{"compound": "SnGeBi2Te5", "space_group": "R3m", "system": "+2.4% uniaxial strain along [1-100], other dimensions held", "method": "rVV10", "energy relative to the unstrained structure [meV atom⁻¹]": 3.477, "tension-positive uniaxial stress [GPa]": 1.311}
{"compound": "MgTiRhIn", "space_group": "F-43m", "method": "mTASK", "remark": "doubtful", "hole conductivity effective mass (directional harmonic mean) [mₑ]": 0.790}